DFT results

[PBE] LiAgCl2 (Pmn2_1, #31): calculated band gap = 2.4 eV
[PBE] B5AlN4P2 (Cm, #8): density = 2.542 g/cm³, mean distance to the nearest neighbour = 1.601 Å, lattice constant a = 11.54 Å, lattice constant b = 2.700 Å, lattice constant c = 8.694 Å, β of the conventional cell = 106.4 °
[PBE] Co2AlBi (P2_1, #4), -0.5% uniaxial strain along [010]: energy relative to the unstrained cell = 0.155 meV/atom, uniaxial stress, positive in tension = -0.652 GPa
[r2SCAN+D3(BJ)] CdZn5STe5 (P3m1, #156): formation energy = -0.5 eV/atom
[SevenNet-0 (machine-learned potential)] Ta2NbCrN4 (P3m1, #156), -1.5% biaxial strain in the (11-20) plane (remark: doubtful: it relaxed to a cell whose proportions differ from the given one's by over 8%): energy relative to the unstrained cell = 3.725 meV/atom, mean in-plane stress, positive in tension = -3.109 GPa
[PBE] Zn3SSeTe (P3m1, #156), -0.75% biaxial strain in the (0001) plane: strain normal to the (0001) plane = 0.443 %
[PBE] B2 cobalt aluminide, +1% biaxial strain in the (110) plane: density = 6.062 g/cm³, mean distance to the nearest neighbour = 2.469 Å, shortest distance from Al to its first shell of neighbours = 2.469 Å, longest distance from Al to its first shell of neighbours = 2.495 Å, strain normal to the (110) plane = -0.546 % [lab value: unstrained CoAl (Pm-3m): density = 6.07 g/cm³ (pycnometric)]
[HSE06+D3(BJ)] SrSn2As2 (R-3m, #166), +1.6% biaxial strain in the (0001) plane, other dimensions held (remark: doubtful: the step to a band edge, which was taken from another method's bands, may not hold here): calculated band gap = 0.0 eV